DFT results

r²SCAN gives Cs2SnP4O13 (space group P-1) a field gradient Vzz (Sn) of 4.99 ×10²¹ V/m² and a field gradient's asymmetry (Sn) of 0.39. r²SCAN gives Sc4Nb2In3N3 (space group C2/c) a field gradient Vzz (Nb) of 5.22 ×10²¹ V/m², a field gradient's asymmetry (Nb) of 0.38, a quadrupole coupling size (Nb) of 40.4 MHz and a highest NQR line (Nb) of 6.65 MHz. r²SCAN predicts that Cu5Zn4 (space group I4/mmm) has a field gradient Vzz (Zn) of -0.73 ×10²¹ V/m², a field gradient's asymmetry (Zn) of 0.65, a quadrupole coupling size (Zn) of 2.15 MHz and a highest NQR line (Zn) of 0.602 MHz. r2SCAN+rVV10 predicts that KBaGaTe3 (space group Cmcm) has a field gradient Vzz (K) of 0.83 ×10²¹ V/m², a field gradient's asymmetry (K) of 0.81, a quadrupole coupling size (K) of 1.21 MHz, a highest NQR line (K) of 0.670 MHz, a field gradient Vzz (Ba) of -5.64 ×10²¹ V/m² and a field gradient's asymmetry (Ba) of 0.68.